* Bi2MgTe4 [R-3m, no. 166]: HSE06 calculated least direct gap 1.36 eV
* HfNbCN [P4/mmm, no. 123]: PBE net moment 0.00 μB per atom
* Ta3Fe2OsSb3 [I-4m2], temperature: 300: Boltzmann equation in PET-OMat, on a structure that the potential relaxed and DFT didn't share of the lattice thermal conductivity that is tunnelling between modes at 300 K by the Boltzmann equation in a learned potential 1 %, share of the heat-carrying phonons' scattering that is by four-phonon collisions at 300 K by the Boltzmann equation in a learned potential 3 %, free path beyond which half of the heat is carried at 300 K by the Boltzmann equation in a learned potential 50.1 nm
* ZrTiO4 [Pnc2]: r²SCAN electronic permittivity 5.44, lowest optical vibration at Γ 115 cm⁻¹, highest vibration at Γ, with the longitudinal shift 824 cm⁻¹, mean frequency of the polar vibrations 177 cm⁻¹
* BiSF [P4/nmm, no. 129]: r²SCAN+rVV10 net moment 0.00 μB per atom
* Ra2SbTe2F3 [Aem2]: rev-vdW-DF2 volume 28.4 Å³ per atom
* LiCaSb [P63mc, no. 186]: HSE06 calculated least direct gap 1.70 eV
* CsTi2Bi2N [P4/mmm, no. 123]: PBEsol resistivity at 300 K of a square wire 8 nm wide 140.0 μΩ cm
* RbAsH2 [Amm2, no. 38]: r²SCAN density 3.10 g/cm³, energy above competing phases 13 meV/atom, cohesive energy 2.36 eV/atom
* Sr4TlGe3 [Imm2, no. 44]: r²SCAN density 5.22 g/cm³, energy above competing phases 31 meV/atom, cohesive energy 3.25 eV/atom, states at Fermi level 0.22 per eV per atom
* Cd(NO3)Cl [Pna21]: at 0 K, r²SCAN+rVV10 largest clamped Pockels coefficient r 4.09 pm/V, largest clamped n³r 18.9 pm/V, clamped n³r over the permittivity along the field in the best direction 2.67 pm/V
* CaSc5Al4 [P4/mmm], element: Ca: PET-MAD, harmonic (on a structure that the potential relaxed and DFT didn't) lowest optical phonon at Γ (negative if imaginary) by a learned potential 71 cm⁻¹, highest phonon at Γ without the LO shift by a learned potential 294 cm⁻¹, lowest phonon among the waves that double the cell (negative if imaginary) by a learned potential 31 cm⁻¹, most imaginary phonon (negative, or 0 if there is none) by a learned potential 0 cm⁻¹, top of the phonon spectrum by a learned potential 327 cm⁻¹, mean phonon frequency by a learned potential 195 cm⁻¹
* scandium pyrogermanate (Sc2Ge2O7) [P41212, no. 92]: r²SCAN energy of formation -2.75 eV per atom
* Ba(ClO2)2 [C2/m]: r²SCAN+rVV10 net moment 0.00 μB per atom
* ThW2SiC [Cmcm, no. 63]: r²SCAN, for the best-conducting or the mean polarisation (remark: above a zero of ε1 at 0.86 eV that is too damped to count) energy of the lowest plasmon for the best-conducting or the mean polarisation 17.39 eV
* MgTi2O3 [R-3m], temperature: 300: r²SCAN rise in the lattice thermal conductivity in r2SCAN at 300 K with one isotope of each element 21 %